{"compound": "CdZn4SSe4", "space_group": "I-4m2", "system": "(100) surface, 6.0 Å film", "method": "PBEsol", "surface energy [J/m²]": 0.4}
{"compound": "CaPb2SnTe2S2", "space_group": "P2/m", "method": "mBEEF", "remark": "doubtful: the gap is so narrow that the bands may be inverted", "hole mass (harmonic mean over directions) [m_e]": 0.051}